compound; case; theory; remark; result
gallium nitride; complex of an interstitial H atom and a N interstitial, charge +1, spin 1/2, about C1 symmetry, nucleus: Ga with 4 N at 1.89 to 1.97 Å, 2.74 Å from the atom with the most spin; HSE06; -; "quadrupole coupling eQVzz/h of ⁶⁹Ga 45.7 MHz; field-gradient asymmetry η 0.26; net spin on the atom (in its Voronoi cell) 0.022 electrons; net s spin on the atom (in its PAW sphere) 0.005 electrons; net p spin on the atom (in its PAW sphere) 0.021 electrons; net d spin on the atom (in its PAW sphere) 0.007 electrons"
monoclinic gallium oxide; complex of an O interstitial and an O interstitial, charge +1, spin 1/2, about C1 symmetry, nucleus: Ga with 4 O at 1.79 to 2.03 Å, 2.41 Å from the atom with the most spin; r²SCAN on HSE06 geometries; this charge is never the stable one; "quadrupole coupling eQVzz/h of ⁶⁹Ga 69.4 MHz; net spin on the atom (in its Voronoi cell) -0.002 electrons"